First-principles data

According to r²SCAN+rVV10, orthorhombic In5Ge5Si5AsP4 (space group Pmn21) has a frequency of the lowest Γ-point optical mode of 39 1/cm, a maximum zone-center phonon frequency with LO-TO splitting of 463 1/cm and a 1/ε∞ − 1/ε_0 of 0.0098.